compound & case & method & remark & result \\
\hline
O-transfer step from adsorbed OCHNCHC(O)O to the Cu(111) surface, OCHNCHC(O)O* → OCHNCHCO* + O* & - & optB88-vdW//rev-vdW-DF2 & not checked against measurements & surface reaction energy ΔE, each adsorbate in its own cell 0.69 eV \\
reaction Ru(dmbd)(CO)3* → Ru(dmbd)(CO)2* + CO* on Ru(0001) precovered with 0.6 dmbd per nm² & 1.59 nm² cell, dmbd: 2,3-dimethylbutadiene & rev-vdW-DF2 & this method missed its lab check on clean surfaces' barriers; a ligand is bound by another atom than usual & activation energy from the adsorbed reactant 0.18 eV \\
breaking of the Si–C bond in Si(OH)$_3$-CH$_2$SiH$_3$ (model cluster for SiC or SiCO) by aqueous HF & 2 additional explicit water molecules, 1 M etchant, associative pathway, not the lowest path found & ωB97M-V/C-PCM//B3LYP-D4 & this method missed its lab check & activation free energy at 25 °C (largest rise from the reactants or any earlier minimum) 171.7 kJ/mol \\
post-reaction complex of the ligand exchange IrF$_6$ + Al(CH$_3$)$_2$Cl → IrClF$_5$ + Al(CH$_3$)$_2$F in the gas phase & spin quartet & ωB97X-D3(BJ) & - & entropy difference ΔS vs. free reactants (298 K, 1 bar) -136.9 J/(mol K); r(F-Al) for the shorter additional inter-reactant bond 1.84 angstrom; Mayer bond order of the shorter additional F-Al bond between the two reactants 0.58; fluorine–aluminum interatomic distance (longer additional reactant–reactant bond) 1.88 angstrom; F–Al Mayer bond order (longer extra bond linking the reactants) 0.54; bond length d_F–Cl of the additional bond between the two reacting species 4.02 angstrom \\
gas-phase ion-pair formation e⁻ + SiMe2(CF3) → SiMe2⁺ + CF3⁻ + e⁻ & - & ωB97M-V//ωB97X-D3(BJ) & not checked against measurements & thermodynamic threshold energy at 0 K 8.55 eV \\
a-HfO$_2$ & reaction Hf-O + H2O → Hf-OH + H-O of one molecule with one Hf-O bond, single reaction site picked for a low TS: breaking bond 2.08 Å, first shell of attacked Hf 6 O, first shell of leaving O 3 Hf, angles to the bond at leaving atom 106° and 147° & rev-vdW-DF2 on r²SCAN+rVV10 geometries & not checked against measurements; a learned potential made the glass; other bonds change too; the search is unsure in glasses with a metal & energy of the pre-reaction complex relative to the gas-phase molecule and the bare glass -1.09 eV \\
dissociation of adsorbed SiCl$_3$CH$_3$ into SiCl$_2$CH$_3$* and Cl* on Si-terminated C54 TiSi$_2$(111) & - & harmonic transition-state theory on RPBE//rev-vdW-DF2 & the reactant is unbound in this method, so this means little & base-10 logarithm of the forward reaction rate constant in s⁻¹ at 200 °C 1.2; base-10 logarithm of the forward reaction rate constant in s⁻¹ at 300 °C 3.2; base-10 logarithm of the forward reaction rate constant in s⁻¹ at 400 °C 4.5 \\
Nb in place of Ga at the 180° domain wall on (10-10) in wurtzite GaN & the zigzag inversion boundary IDB*, charge +2, one defect per 99 Å² of wall, wall moving held flat & PBEsol on r²SCAN+rVV10 geometries & not checked against measurements & domain-wall propagation barrier in the absence of the defect, at equal wall area 3.305 eV \\